Calculated properties

Formula	Symmetry	System	Method	Remark	Result
a-Si:H supercell of composition H12Si108 (hydrogen atomic fraction 10%)	-	one NH3 molecule, one simulation cell's bottleneck, ring of 10 Si atoms, centered 1.32 Å from the closest atom of the pristine glass, closest contact H···H = 1.62 Å	rev-vdW-DF2 on r²SCAN+rVV10 geometries	not checked against measurements; a learned potential made the glass; for the intact gas, which may also react with the glass; a lower path may be missing	gas permeation barrier, taken as the maximum insertion energy along the easiest path through the glass with respect to the free gas 3.14 eV; bottleneck energy of the easiest diffusion path through the glass, relative to the most stable site 4.32 eV
amorphous SiO2 surface bearing 4.1 OH groups per nm²	-	tetraisopropoxohafnium adsorbed on a full inhibitor layer of (dimethylamino)trimethylsilane (bound by SiMe3(NMe2) + H* → SiC3H9* + C2H7N; 2.8 per nm²), less one molecule per cell,, in-plane cell area 1.45 nm²	r²SCAN+rVV10	crowded by its periodic images; one patch of a glass that a learned potential made; the slab has a lower form	shortest distance from the molecule's Hf to an inhibitor's H 2.90 Å; height of the precursor Hf atom above the topmost heavy atom of the undisturbed layer 2.2 Å; net QTAIM (Bader) charge of the adsorbed species 0.01 e
β-carborundum	-	Si monovacancy complexed with H at an interstitial site, 3C polytype, charge 0, spin 3/2, about C3v symmetry, nucleus: Si with 4 C at 1.85 to 1.90 Å, 1.85 Å from the atom with the most spin, mean of 3 alike	r²SCAN on HSE06 geometries	a state with opposed spins is lower; not HSE06's ground state; the isotropic part lacks core polarization	Si-29 contact hyperfine constant 11.1 MHz; anisotropic ²⁹Si hyperfine constant b (A∥ = a + 2b) 0.12 MHz
rutile SnO2	P42/mnm	Au on Sn's site, with the pure elements as reservoirs	rev-vdW-DF2 with HSE06 band edges	not checked against measurements	defect formation energy E^f for a mid-gap Fermi level 5.51 eV; equilibrium charge state for a mid-gap Fermi level 1 e
interstitial H at the Σ7 (321)[-111] symmetric tilt grain boundary in CsCl-type NiAl	-	number of solute atoms per unit GB area = 3.26 nm⁻²	PBEsol + Landauer transport	the same calculation in r2SCAN missed its lab check on pure metals' clean boundaries; may not be converged	excess specific resistance relative to the clean boundary -0.105 fΩ m²; specific resistance 0.605 fΩ m²; ⟨R⟩, average electron reflection probability 38.8 %; Landauer conductance per unit cross-sectional area 0.6423 ×10¹⁵ S/m²
wet chemical oxidation of the Ge-Si bond in SiGe (cluster model Ge(SiH3)3-SiH3) by aqueous H2O2	-	oxidation in a single elementary step, 1 molar etchant, 3 more waters included explicitly	PBE0-D3(BJ)/SMD//B3LYP-D4	this method missed its lab check; ωB97M-V's barriers for Ge and SiGe are far above those from measured etch rates	effective activation Gibbs energy at 25 °C (maximum rise above the lowest preceding minimum, reactants included) 112.6 kJ/mol; per-bond log10 TST rate (rate in s⁻¹) for 1 M etchant at T = 25 °C -6.9
W(C2H4)F5* → WF5* + C2H4* on W(110)	-	-	rev-vdW-DF2	this method missed its lab check; a bond is so stretched that an adsorbate may be little more than its pieces; the saddle is mainly another motion than the bond's breaking	activation energy from the adsorbed reactant 0.16 eV
Cl-passivated Si(001)-(2×1) with one P atom immediately below the reaction site	-	reaction GeH4(g) + Cl* → H* + GeH3Cl(g) (exchange with a surface group; the two bonds swap partners) at a surface Si atom, in-plane supercell area 2.36 nm²	rev-vdW-DF2//r²SCAN+rVV10	not checked against measurements; includes a rearrangement after desorption	energy cost of desorbing the gaseous product from the surface -0.13 eV